Calculations on a capacitor at V = 0 (film: wurtzite Al$_{0.86}$Sc$_{0.14}$N (0001), both electrodes: NbN (111) with N termination) (8 cation planes thick, ordered alloy with zigzag chains of the rarer cation, rock-salt NbN strained to fit the film, single domain, at the interface that the polarization points toward) with r2SCAN+rVV10 (remark: not checked against measurements; an electrode reconstructed; an interface reacted) yield an interfacial Al–Nb contact density (Al in the film, Nb in the electrode) of 11.5 per nm², a shortest Al(film)–Nb(electrode) distance of 3.06 angstrom, a mean contact distance between the film's aluminum and the electrode's niobium atoms of 3.25 angstrom, an interfacial Sc–Nb contact density (Sc in the film, Nb in the electrode) of 4.9 per nm², a shortest Sc(film)–Nb(electrode) distance of 3.26 angstrom and a mean contact distance between the film's scandium and the electrode's niobium atoms of 3.40 angstrom.